With GGA-PBEsol, we obtain for Ag$_{2}$In (P6$_{3}$/mmc) a ΔE$_{f}$ of -0.03 eV/atom.
Calculations on cementite-type Pd$_{3}$P (-0.8% uniaxial strain along [010]) with revTPSS yield a near-Fermi-level density of states (DOS, window half-width ≈ 0.4 eV) of 0.383 states/eV per atom.
Calculations on ordered Mg$_{0.5}$Zn$_{0.5}$O (Pmn2$_{1}$) (+0.8% biaxial strain in the (001) plane) with GGA-PBE yield a lowest zone-centre optic mode frequency (negative when imaginary) of 113.2 cm-1, a ⟨ε$_{∞}$⟩ of 3.740 and a polarization-averaged long-wavelength refractive index of 1.934.
Calculations on Ta$_{5}$TiC$_{6}$ (C2/m) with r²SCAN yield a unit cell dimension a of 16.33 Å, a cell parameter along the b axis of 3.149 Å, a c-axis length of 5.444 Å, a density of 12.89 g/cm^3, a mean NN distance of 2.212 Å and a conventional-cell β of 109.5 deg.
Calculations on Si3Ge2Sn (P3m1) (+2% uniaxial strain along [1-100], other dimensions held) with GGA-PBEsol yield a near-Fermi-level density of states (DOS, window half-width ≈ 0.2 eV) of 0.068 states/eV per atom.
Calculations on InBTeF4 (F-43m) (on the lattice of InBSeF4) with DFT-LDA (remark: doubtful) yield a near-Fermi-level density of states (DOS, window half-width ≈ 0.2 eV) of 0.060 states/eV per atom.
With GGA-PBEsol, we obtain for Nb2WVO8 (Cmm2) a near-Fermi-level density of states (DOS, window half-width ≈ 0.4 eV) of 0.390 states/eV per atom, a spin polarisation in the vicinity of the Fermi level of 14.42 % and a highest spin magnetic moment among all atomic sites of 1.225 μB.
Calculations on wurtzite MgTe (-1% biaxial strain in the (11-20) plane) with GGA-PBEsol yield a lowest zone-centre optic mode frequency (negative when imaginary) of 34.93 cm-1 and a ⟨ε$_{∞}$⟩ of 5.583.
Calculations on GaB$_{2}$N$_{2}$P (P3m1) with r²SCAN yield a hole eff. mass (directional harmonic avg.) of 0.357 m₀.
Calculations on ScYO$_{3}$ (R3c) (on the lattice of ScBiO3) with HSEsol yield a computed band gap E$_{g}$ of 5.66 eV. Measurements on ScYO3 (phase not stated) find a band gap of 5.8 eV (film, co-sputtered on Ge).
Calculations on ordered Hf$_{0.6}$Zr$_{0.4}$C (C2/m) with PET-OMat-S (machine-learned potential) yield a ΔE$_{f}$ of -0.97 eV/atom.
With GGA-PBEsol, we obtain for ordered Sn$_{0.75}$Ge$_{0.25}$O$_{2}$ (I$\bar{4}$2m) (+2.4% biaxial strain in the (001) plane) an E$_{strain}$ of 15.40 meV per atom and a mean in-plane stress (negative in compression) of 9.194 GPa.